Computed values

La6ZnGe (I4/mmm) was studied in r²SCAN, where its mean Bader charge on lanthanum atoms equals 0.45 e, its mean Bader charge on zinc atoms equals -1.05 e and its mean Bader charge on germanium atoms equals -1.65 e.

Within HSE, CaIn2Te4 (#82) is found to have a calculated smallest direct band-gap energy Eg,dir of 2.30 eV, a calculated Eg^SOC of 1.95 eV and a calculated spin-orbit-corrected direct band-gap energy of 2.03 eV.

LiAuNpTe3 (#63) was studied in r2SCAN+rVV10, where its E_f equals -0.8 eV atom⁻¹.

Tl2MnScO6 (#1) was studied in r²SCAN, where its Bader volume averaged over Tl sites equals 16.1 Å3, its Bader volume averaged over Mn sites equals 8.0 Å3, its Bader volume averaged over Sc sites equals 8.3 Å3 and its Bader volume averaged over O sites equals 12.5 Å3.

Within r²SCAN, Ti3Nb2Co2 (C2/m) is found to have a saturation magnetic polarisation Js of 0.048 T and a degree of spin polarisation at the Fermi energy of 7 %.

BeAl2SiN4 (#121) was studied in r²SCAN, where its N quadrupolar coupling magnitude equals 0.958 MHz and its highest nuclear quadrupole resonance frequency of nitrogen equals 0.864 MHz.

Sr2Ru2Si2C (#12) was studied in HSE, where its calculated VBM–CBM gap equals 0.0 eV.

Measurements on CaS (Fm-3m) find a smallest direct gap of 5.3 eV and a band gap of 4.4 eV (indirect). Within HSE, rock-salt CaS (Fm-3m) is found to have a calculated smallest direct band-gap energy Eg,dir of 4.32 eV and a calculated Eg^SOC of 3.38 eV.

Within r²SCAN, La2Cu3Zn2 (#63) is found to have a calculated VBM–CBM gap of 0.0 eV.

Within r²SCAN, Ca3Pd7Ga4 (#12) is found to have a spectral extent of optical hyperbolicity of 0.00 eV and a mean imaginary dielectric constant ε₂ due to interband transitions at wavelengths of 800 to 2500 nm of 45.

KNaLaTaO5 (#129) was studied in r²SCAN, where its hydrostatic pressure coefficient of the energy gap equals 4.0 meV/GPa, its calculated band gap volume deformation potential equals -0.31 eV, its calculated dE_g^dir/d ln V equals -1.02 eV and its hydrostatic bulk modulus equals 78.1 GPa.

Within r2SCAN+U+rVV10, RbAgCoCl4 (#11) is found to have an E(VB) − E(VB−1) in the spin channel of the valence-band maximum of 0.01 eV.

BaLa2O4 (#62) was studied in r²SCAN, where its mean Bader charge on barium atoms equals 1.52 e, its mean Bader charge on lanthanum atoms equals 2.07 e and its mean Bader charge on oxygen atoms equals -1.42 e.

UReB4 (#65) was studied in r²SCAN, where its ρλ product along the least favorable axis equals 38.5 ×10⁻¹⁶ Ω m².

Within r²SCAN, NiPd5 (Cmmm) is found to have a number of 3d electrons per nickel atom in filled states of 8.6, a Ni 3d-band center vs. EF (occupied states) of -2.08 eV, a number of 4d electrons per palladium atom in filled states of 9.3 and a Pd 4d-band center vs. EF (occupied states) of -2.75 eV.

RaMnO3 (#194) was studied in r2SCAN+U, where its minimum Mn–O interatomic distance equals 1.91 Å and its minimum Ra–O interatomic distance equals 2.94 Å.